Computed values

| formula | symmetry | theory | remark | energy of mixing from CsAgC2 and KAgC2 in the P4/mmm structure [meV/atom] |
|---|---|---|---|---|
| CsK₂Ag₃C₆ | C2/m, no. 12 | PBEsol+SOC | doubtful: it includes the strain energy of another functional's geometry | 12.56 |